Computed values

Compound & Symmetry & System & Method & Formation energy [eV per atom] \\
\hline
Ti$_2$CoNi & I4/mmm, tetragonal & - & PET-OMat-S (machine-learned potential) & -0.22 \\
V$_3$GaO$_8$ & Cm, monoclinic & FM ordering & r2SCAN & -2.50 \\